DFT results

## IrNi6Cu2Ag3 in Immm
GGA-PBEsol results
mean atomic volume: 12 A^3/atom

## ordered YTe0.25S0.75 in Cmmm
r²SCAN results
mean atomic volume: 23 A^3/atom

## ReFe2Al3 in P2/m
GGA-PBEsol results
mean atomic volume: 12 A^3/atom

## Sr3Au2SnPb3 in Cm
SOGGA results
mean atomic volume: 29 A^3/atom

## YRhCd4 in F-43m
SOGGA results
mean atomic volume: 20 A^3/atom

## Ge6SiC in R3m
PET-OMAD-S (machine-learned potential) results
mean atomic volume: 19 A^3/atom

## Li4OBr2 in I4/mmm
r²SCAN+D3(BJ)-ATM results
mean atomic volume: 15 A^3/atom

## CdSnAsP in I2_12_12_1
GGA-PBEsol results
mean atomic volume: 26 A^3/atom